Within Boltzmann equation in PET-MAD, on a structure that the potential relaxed and DFT didn't, CaMg2F6 (space group P-31m) (temperature: 300) is found to have a κ_C/(κ_P + κ_C) at room temperature (phonon BTE, ML potential) of 5.90 %, a relative contribution of four-phonon processes to the scattering of heat-carrying modes at room temperature, from the Boltzmann transport equation with a machine-learned potential of 6.5 %, a cutoff MFP giving half of the total lattice thermal conductivity at room temperature by the BTE with a machine-learned force field of 17.7 nm, a κ_L along a at room temperature (MLIP, BTE) of 9.25 W/(m·K), a bb component of the lattice thermal conductivity tensor at room temperature (BTE with MLIP force constants) of 9.25 W/(m·K) and a phonon thermal conductivity along the c axis at room temperature from the BTE with an ML potential of 6.38 W/(m·K).